Calculated properties

a single Mo adatom on hydroxylated monoclinic HfO2(-111), with 2.3 terminal OH and 2.3 bridging OH per nm², unreacted with the surface by r2SCAN+rVV10 (remark: this method missed its lab check) -> binding energy against the free atom (positive if bound) 1.32 eV
individual Ru adatom on the bare Ta-terminated (0001) face of θ-phase TaN, no reaction with the surface by r2SCAN+rVV10 (remark: this method missed its lab check; the program warned about an electronic state; the slab's magnetism may be an artefact) -> binding energy against the free atom (positive if bound) 6.98 eV
single Pt adatom on hydroxylated α-Al2O3(0001), with 15.3 bridging OH per nm², no reaction with the surface by GGA-PBEsol (remark: the same calculation in r2SCAN+rVV10 missed its lab check; the program warned about an electronic state) -> binding energy against the free atom (positive if bound) 2.21 eV
a single Sn adatom on Ru(0001), with a quarter layer of O in hcp hollows (2×2), unreacted with the surface by GGA-PBEsol (remark: the same calculation in r2SCAN+rVV10 missed its lab check; the program warned about an electronic state) -> binding energy against the free atom (positive if bound) 4.38 eV
single Ru adatom on monolayer h-BN, no reaction with the surface by r2SCAN+rVV10 (remark: this method missed its lab check) -> binding energy against the free atom (positive if bound) 0.89 eV
a single Rh adatom on bare NiSi(010), in the setting Pnma, whose b is the shortest axis, including any reaction with the surface by r2SCAN+rVV10 (remark: this method missed its lab check; it reacts with the surface, and a lower structure may well be missing; the thin slab distorts; the surface is metastable, as it has a lower form) -> binding energy against the free atom (positive if bound) 6.84 eV
single Ta adatom on uncoated MgO(100), no reaction with the surface by rev-vdW-DF2 (remark: the same calculation in r2SCAN+rVV10 missed its lab check) -> binding energy against the free atom (positive if bound) 1.90 eV
a single Ag adatom on bare NiAl(110), unreacted with the surface by r2SCAN+rVV10 (remark: this method missed its lab check) -> binding energy against the free atom (positive if bound) 2.84 eV
single Ru adatom on Si(100)-(2×1), with one NH2 and one H on each dimer, and every NH2 on the same side of the row, surface reactions not excluded by r2SCAN+rVV10 (remark: this method missed its lab check; may include a change of the surface itself; an atom lies within the surface; it reacts with the surface, and a lower structure may well be missing) -> binding energy against the free atom (positive if bound) 5.02 eV
a single In adatom on Cu(100), unreacted with the surface by GGA-PBEsol (remark: the same calculation in r2SCAN+rVV10 missed its lab check) -> binding energy against the free atom (positive if bound) 3.13 eV
a single Ag adatom on TiN(111), with a full layer of NH in the places of the next N, unreacted with the surface by r2SCAN+rVV10 (remark: this method missed its lab check; an idealized termination) -> binding energy against the free atom (positive if bound) 0.68 eV
a single Ir adatom on α-cristobalite SiO2(101) with 4.9 Si-H per nm², including any reaction with the surface by GGA-PBEsol (remark: the same calculation in r2SCAN+rVV10 missed its lab check; may include a change of the surface itself; it reacts with the surface, and a lower structure may well be missing) -> binding energy against the free atom (positive if bound) 4.14 eV